First-principles data

Task: estimate the TM result for hexagonal ordered Ta0.5Nb0.5Ir3 [P-6m2, No. 187] ((0001) in-plane biaxial strain of +4.5%).
Answer: density of states within about 0.2 eV of the Fermi level 0.444 states/eV per atom, energy relative to the unstrained cell 117.8 meV/atom and mean in-plane stress, positive in tension 25.49 GPa